First-principles data

Crystal	Space group	Method	Remark	Net magnetic moment [μB per atom]
wurtzite lithium bromide	-	r2SCAN	-	0.00
Ni2Si2Tb	I4/mmm, #139	r2SCAN	4f moments left out	0.00
Ga5O12Sc3	Pm, #6	r2SCAN	-	0.00
ScAsTe	Pnma	HSE06	-	0.00
C11b molybdenum disilicide	-	r²SCAN+rVV10	-	0.00
La4SSb3	R-3m, #166	r²SCAN+rVV10	-	0.00
InNbS2	P-6m2	r²SCAN+rVV10	-	0.00
YbBr2	Pbcn	r2SCAN	-	0.00
Br4FeMg	P-1, #2	r²SCAN+U	-	0.00
PdScZn	Pnma, #62	r2SCAN	-	0.00
Al2SiTe	I-42d	HSE06	-	0.00
Gd3Ni6Si2	Im-3m	r2SCAN	-	0.00
TlRhTe2	P-3m1	r²SCAN+rVV10	-	0.00
BiSbTe3	R-3m, #166	rev-vdW-DF2	-	0.00
AsKZn	P-6m2, #187	r2SCAN	-	0.00
Ca(IO3)2·H2O	P21/c, #14	r²SCAN0	-	0.00
Ti2Nb2C3	C2/m	r2SCAN	-	0.00
C3MoTi3	Cmcm, #63	r2SCAN	-	0.00
O13Ti8	R-3, #148	r²SCAN+U+rVV10	-	0.00
Ag2AlLi	Fm-3m, #225	r2SCAN	-	0.00
orthorhombic SnTi3	-	r2SCAN	-	0.00
Sc3Co2In4	P-6	r²SCAN+rVV10	the magnetic order is undecided	0.07
CaSb2Sn2	Cmcm, #63	r²SCAN+rVV10	-	0.00
Nb11W5	Pm-3m, #221	r2SCAN	-	0.00